Calculated properties

Q: What does SCAN+rVV10 give for Ag6GeSO8 (I4_1/amd)?
A: The energy of formation is -0.9 eV/atom.

Q: What does r2SCAN meta-GGA give for Pb2HgSe2Cl2 (C2/m)?
A: The energy of formation is -0.8 eV/atom.

Task: estimate the optB88-vdW result for ordered Ga0.5In0.5P0.75As0.25 (Cc) (remark: doubtful: it includes the strain energy of another functional's geometry).
Answer: energy of formation -0.3 eV/atom

Q: What does DFT-LDA give for ScPt2Cd (P4/mmm)?
A: The energy of formation is -0.9 eV/atom.

Task: estimate the rev-vdW-DF2 result for ordered Hf0.25Ti0.25Zr0.5S2 (C2).
Answer: energy of formation -1.6 eV/atom

Task: estimate the r2SCAN meta-GGA result for Nb5In2Sn (I4/mmm).
Answer: energy of formation -0.1 eV/atom

Q: What does SOGGA give for ordered ZnTe0.375Se0.625 (Cm) (remark: doubtful: it includes the strain energy of another functional's geometry)?
A: The energy of formation is -0.4 eV/atom.

Task: estimate the revTPSS result for FeSnSi2 (Cmcm) (remark: doubtful: it includes the strain energy of another functional's geometry).
Answer: energy of formation -0.1 eV/atom

Task: estimate the RPA@PBEsol result for Fe2Sn (P-3m1) (FM ordering) (remark: doubtful: it includes the strain energy of another functional's geometry).
Answer: energy of formation 0.1 eV/atom

Task: estimate the r2SCAN meta-GGA result for Au3PO4 (P-43m) (remark: doubtful: two programs disagree under PBEsol).
Answer: energy of formation -0.7 eV/atom

Task: estimate the RPA@r²SCAN result for PtAu (Cmmm) (remark: doubtful: it includes the strain energy of another functional's geometry).
Answer: energy of formation 0.0 eV/atom

Q: What does SCAN+rVV10 give for MgPt2 (Fd-3m)?
A: The energy of formation is -0.7 eV/atom.